Calculated properties

Compound, Symmetry, Case, Functional, Result
orthorhombic GePtSr2, No. 38, -, PBEsol, lowest optical phonon frequency at Γ (imaginary shown as negative) 50.96 1/cm; e-ph coupling constant 0.460; 300 K electron mean free path 4.258 nm
tetragonal AgCu2I4, No. 111, -, PET-MAD-S 1.6 (machine-learned potential), lowest optical phonon frequency at Γ (imaginary shown as negative) 45.87 1/cm
rhombohedral Ca2GaPd3, No. 166, -, MACE-MPA-0 (machine-learned potential), lowest optical phonon frequency at Γ (imaginary shown as negative) 71.61 1/cm
orthorhombic zinc germanate, No. 74, fixed Zn2ZrO4 cell, HSE06, lowest optical phonon frequency at Γ (imaginary shown as negative) -51.58 1/cm
monoclinic Cs2Mg2S4Sr, No. 12, "biaxial ε∥ = -0.8%, (001) plane", HSE06, lowest optical phonon frequency at Γ (imaginary shown as negative) 36.83 1/cm
trigonal MoNbSSe3, No. 156, -, rVV10, lowest optical phonon frequency at Γ (imaginary shown as negative) 21.80 1/cm
tetragonal BiF4K, No. 141, -, SevenNet-l3i5 (machine-learned potential), lowest optical phonon frequency at Γ (imaginary shown as negative) -74.09 1/cm
SrCaNCl, R-3m, -, PET-OMAD-S+D3(BJ) (machine-learned potential), lowest optical phonon frequency at Γ (imaginary shown as negative) 59.59 1/cm
orthorhombic Ir5Re, No. 65, "biaxial ε∥ = +3%, (001) plane", PBEsol, lowest optical phonon frequency at Γ (imaginary shown as negative) 79.33 1/cm
trigonal Cd3SeTe5Zn3, No. 156, -, PBEsol, lowest optical phonon frequency at Γ (imaginary shown as negative) 20.17 1/cm
trigonal BaCo2F6, No. 162, "ε_[11-20] = +2.4%, uniaxial", r2SCAN, lowest optical phonon frequency at Γ (imaginary shown as negative) 69.88 1/cm
rhombohedral F6NiSn, No. 148, "ε = -3% along [0001], all other strain components zero", r2SCAN, lowest optical phonon frequency at Γ (imaginary shown as negative) 150.2 1/cm
orthorhombic Al2Cu4NbTi, No. 25, -, SevenNet-l3i5 (machine-learned potential), lowest optical phonon frequency at Γ (imaginary shown as negative) 85.97 1/cm
BaAg2GeSSe3, P1, "+2% uniaxial strain along [100], other dimensions held", r2SCAN, lowest optical phonon frequency at Γ (imaginary shown as negative) 34.74 1/cm
triclinic As4SSe, No. 2, -, rVV10, lowest optical phonon frequency at Γ (imaginary shown as negative) 38.86 1/cm
rhombohedral AlAs3Ga4N2, No. 160, "(0001)-plane biaxial strain: +1%, cell clamped out of plane", PET-OMat-S (machine-learned potential), lowest optical phonon frequency at Γ (imaginary shown as negative) 44.66 1/cm
HfCuSn, P63mc, +1% uniaxial strain along [1-100], MACE-MPA-0 (machine-learned potential), lowest optical phonon frequency at Γ (imaginary shown as negative) 95.80 1/cm
tetragonal Ge4HfTa2V4Zr, No. 107, -, PBEsol, lowest optical phonon frequency at Γ (imaginary shown as negative) 85.08 1/cm
orthorhombic Hg4SSe3, No. 38, 4 GPa, PBEsol, lowest optical phonon frequency at Γ (imaginary shown as negative) -26.86 1/cm
L10 FePt, P4/mmm, "+3% uniaxial strain along [100], other dimensions held", PBEsol, lowest optical phonon frequency at Γ (imaginary shown as negative) 156.5 1/cm
rhombohedral Al4Co, No. 166, -, EAM (force field), lowest optical phonon frequency at Γ (imaginary shown as negative) 78.32 1/cm
Ca2In2S5, P-3m1, +1.6% biaxial strain in the (0001) plane, vdW-DF2, lowest optical phonon frequency at Γ (imaginary shown as negative) 32.50 1/cm
tetragonal PdSn2, No. 140, -, PET-OMAD-S (machine-learned potential), lowest optical phonon frequency at Γ (imaginary shown as negative) 54.93 1/cm
orthorhombic AgPd2Pt2Sr, No. 44, -, PBEsol, lowest optical phonon frequency at Γ (imaginary shown as negative) 59.25 1/cm